Simulation summary

Zn3Pt12Cr (#123) (-1.5% biaxial (001) strain at constant perpendicular cell length) was studied in r²SCAN, where its total magnetic moment per atom equals 0.16 Bohr magnetons per atom.